{"compound": "bare Ir(111)", "system": "band of the symmetric C-H stretch of CH2 bonded to C and Zn (one mode per cell) at the reacting site before the step ZnEt* → Zn* + Et* (earlier: ZnEt2 dissociates at its bond to Et), 1.0 nm² cell", "method": "PBEsol", "remark": "such values missed their lab check in r2SCAN+rVV10", "harmonic wavenumber [1/cm]": 2953}
{"compound": "diamond cubic Si", "space_group": "Fd3̄m", "system": "sulfur substitutional adjacent to a selenium substitutional (S_Si–Se_Si), charge +1, spin 1/2, about C3v symmetry, nucleus: Se with 3 Si at 2.41 Å, part of the defect, 4.19 Å from the atom with the most spin", "method": "DD-PBE0 on HSE06 geometries", "remark": "probably depends on the cell's size; sensitive to the k-mesh", "Voronoi atomic spin population ρ [electrons]": 0.020}
{"compound": "post-reaction complex for the gas-phase ligand metathesis RuCl₄ + AlI₃ → RuCl₃I + AlClI₂", "system": "in the singlet electronic state", "method": "ωB97M-V//ωB97X-D3(BJ)", "remark": "not checked against measurements; a ground state's spin is unsure; spin-contaminated", "relative enthalpy ΔH at 298 K (isolated reactants taken as zero) [kJ mol⁻¹]": -124.7}
{"compound": "the reaction SiF3N(CH3)2* → N(CH3)2* + SiF3* on Mo/Si-terminated tetragonal MoSi2(110)", "method": "RPBE//rev-vdW-DF2", "remark": "not checked against measurements", "reaction energy with each species adsorbed separately [eV]": -0.62}
{"compound": "GaAlAs₂ (P-4m2) with a substitutional Zn concentration of 3.4×10²⁰/cm³ (3.12% of Al lattice sites)", "system": "ordered-alloy model without spin-orbit coupling, periodic arrangement of neutral dopant atoms, undoped bulk r2SCAN cell dimensions", "method": "TASK on r2SCAN geometries", "remark": "the same calculation in HSE06 missed its lab check", "calculated Δ(E_C − E_V) of the pristine host with the same density p of jellium-compensated holes [eV]": 0.007, "conductivity effective mass of the undoped host with an equal hole concentration in jellium [m_e]": 0.465, "unscreened plasma energy of the pristine host with as many holes and a uniform compensating background charge [eV]": 1.01}
{"compound": "the reaction AlH2(acac)* → AlH(acac)* + H* on Pt(111)", "system": "acac: acetylacetonate", "method": "RPBE//rev-vdW-DF2", "remark": "the saddle is mainly another motion than the bond's breaking; the reactant is unbound in this method, so this means little", "E_a from the adsorbed reactant [eV]": 0.16}
{"compound": "sphalerite-type CdTe", "system": "titanium at the cadmium position (Ti_Cd), total magnetic moment 1 μB for q = +1 and 2 μB for q = 0", "method": "r²SCAN", "mass-weighted displacement ΔQ between charge states +1 and 0 [amu^½ Å]": 2.76, "largest single-atom relaxation between charge states +1 and 0 [Å]": 0.08}
{"compound": "monoclinic ZrO₂", "system": "chlorine at the oxygen position adjacent to lanthanum at the zirconium position (Cl_O–La_Zr), charge -1, spin 1/2, on the O site with 3 Zr at a mean 2.09 Å, about C1 symmetry, nucleus: Zr with 6 O at 2.05 to 2.30 Å and 1 Cl at 2.49 Å, with the most spin", "method": "r2SCAN on HSE06 geometries", "remark": "not checked against measurements; the sign means little, as η is near 1", "quadrupole interaction constant eQV_zz/h for zirconium-91 [MHz]": 37.7}
{"compound": "HBr adsorbed on α-cristobalite SiO₂(101) with 4.9 Si-H per nm²", "system": "molecular adsorbate, areal density 0.61 nm⁻²", "method": "r2SCAN+rVV10", "remark": "not checked against measurements", "adsorption energy E_ads (negative = exothermic) [eV]": -0.25}
{"compound": "the reaction Zn(C2H5)2F* → Zn(C2H5)2* + F* on W(110)", "method": "harmonic transition-state theory on optB88-vdW//rev-vdW-DF2", "remark": "the same calculation in rev-vdW-DF2 missed its lab check on barriers; further bonds break past the saddle", "log10 of the backward rate constant in site⁻¹ s⁻¹ at 300 °C and unit coverages": 11.4}
{"compound": "hydroxylated α-Al₂O₃(11̄02) (4.1 terminal OH/nm², 4.1 bridging OH/nm²)", "system": "S atom (in SH; bonded to H, and to Al of the surface; accepting an H bond from O) of reacted H2S (split into SH (on Al) and H (on O)), at a coverage of 0.82/nm²", "method": "r2SCAN on r2SCAN+rVV10 geometries", "remark": "other products may be lower", "ground-state q_Bader(S) [e]": -0.69, "Bader charge on S in the core-hole state, including the charge of the hole [e]": -0.36, "extra electrons in the adsorbate's Bader volumes with the core hole relative to the ground state (overestimate of charge transfer)": 0.23}
{"compound": "gaseous SnCl3(hfac)⁻", "system": "doublet, anion of: trichloro(hexafluoroacetylacetonato)tin", "method": "ωB97X-D3(BJ)", "smallest Cl–Sn–O bond angle [degrees]": 86, "maximum Cl–Sn–O valence angle [degrees]": 172, "oxygen–tin–oxygen angle [degrees]": 88}
{"compound": "hydroxyl-covered m-HfO₂(1̄11) with terminal OH at 2.3/nm², bridging OH at 2.3/nm² and H₂O at 2.3/nm²", "system": "F atom (in C4F5; bonded to C; F-C 1.36 Å; one of 3 alike) of reacted hexafluorobutadiene (split into F (on Hf) and C4F5 (on O)), at a coverage of 0.76/nm²", "method": "HSE06 ΔSCF on r2SCAN+rVV10 geometries", "remark": "its lab check passed, but had no case like this; other products may be lower", "F 1s core-level binding energy (CLBE, from the surface's pre-adsorption vacuum level, aligned to one measured peak) [eV]": 691.76}
{"compound": "bare Pnma-NiSi(010) (shortest cell edge along b)", "system": "C atom (bonded to 3 H and C; one of 2 alike) of intact adsorbed ZnEt2, at a coverage of 0.44/nm²", "method": "RPBE ΔSCF on r2SCAN+rVV10 geometries", "remark": "its lab check passed, but had no case like this; the thin slab distorts; the surface is metastable, as it has a lower form; at best metastable, as a reacted form is lower", "C 1s BE (vs. E_F, one-point calibration to experiment) [eV]": 284.11}
{"compound": "rutile TiO2", "space_group": "P42/mnm", "system": "Pt on Ti's site, net spin 1 μB at charge +1 and 0 μB at charge 0", "method": "r²SCAN", "remark": "depends on the cell's size; from an extrapolated curve; such barriers missed their lab check, and real ones can be far lower", "activation barrier for capture of an electron at charge +1, Marcus model [eV]": 0.96}
{"compound": "hydroxylated β-Ga2O3(010), with 5.8 terminal OH and 5.8 bridging OH per nm²", "system": "C atom (in C2H5Ga; bonded to 2 H, C and Ga) of the adsorbed product of the step O-H* + O-GaEt2* → (O)2GaEt* + C2H6 (earlier: GaEt3 binds at O-H and loses Et as C2H6), coverage 0.73 per nm²", "method": "r2SCAN on r2SCAN+rVV10 geometries", "remark": "the product may have lower forms", "ground-state q_Bader(C) [e]": -0.34, "Bader charge on C in the core-hole state, including the charge of the hole [e]": -1.20, "extra electrons in the adsorbate's Bader volumes with the core hole relative to the ground state (overestimate of charge transfer)": 0.21}